Computed values

compound & space group & case & method & remark & result \\
\hline
Bi5Nb3O15 & Pnc2 & (100) surface, ending in half a plane of Bi over O, from the bulk band edges & HSE06 & - & valence band maximum below the vacuum level 6.04 eV \\
C14 Fe$_2$Ta & - & dilute Si impurity & r2SCAN & it replaces Fe & E$_{sol}$ at the solubility limit 0.12 eV; misfit volume ΔV -2.3 Å³ per solute atom \\
Sc$_2$Se$_2$Te (001) surface & Immm & terminated by half a plane of Te over Sc, from the bulk band edges & r2SCAN+rVV10 & - & valence band maximum below the vacuum level 6.07 eV \\
Pb2CdO2Cl2 & C2/m & (20-3) surface, ending in Pb over O, Cl and O, from the bulk band edges & HSE06 & - & electron affinity χ 2.83 eV \\
AuCoF$_6$ ($\bar{2}$12) surface & P$\bar{1}$ & terminated by half a plane of F over half a plane of F and F, from the bulk band edges & HSE06 & - & valence band maximum below the vacuum level 10.65 eV \\
Al2TeO6 & P42/mnm & (110) surface, ending in 3 O over Al4Te2O6, from the bulk band edges & r2SCAN & - & valence band maximum below the vacuum level 8.44 eV \\
Sr3ZnPtO6 & R-3c & (11-20) surface, ending in 2 Sr over 2 O, from the bulk band edges & HSE06 & - & electron affinity χ -0.49 eV \\
Gd2S3-type yttrium sesquioxide & - & Mg-for-Y substitution (MgY), 4c position, (x, y, z) = (0.18, 0.25, 0.2) & DD-RSH-CAM & - & (+/-) level relative to the valence band maximum 1.56 eV; (+/-) level's depth below the conduction band minimum 3.82 eV \\
MnO$_8$Ta$_2$Zn$_2$ (100) surface & C2/c & terminated by Zn over O, from the bulk band edges & HSE06 & - & valence band maximum below the vacuum level 5.53 eV \\
La3FeO7 & Cmcm & - & r2SCAN & - & E$_{hull}$ 16 meV/atom; cohesive energy 6.27 eV atom⁻¹; crystallographic density D$_x$ 6.34 g/cm3 \\
NiPt$_3$Te$_8$ & C2/m & - & HSE06 & - & calculated monolayer energy gap 0.56 eV \\
AsInS$_3$ & Pnma & S-on-In antisite defect (SIn) & r2SCAN+rVV10 with HSE06 band edges & further charges may be stable & (+/-) level relative to the valence band maximum 1.17 eV; (+/-) level's depth below the conduction band minimum 0.49 eV \\